Computed values

Calculations on Pt at the Σ19 symmetric tilt grain boundary of bcc Mo with boundary plane (116) and tilt axis [1-10] (one impurity atom per 0.61 nm²) with DFT-r2SCAN (remark: this method missed its lab check) yield a segregation energy from a substitutional site in bulk Mo (negative if bound) (most stable site) of -1.62 eV.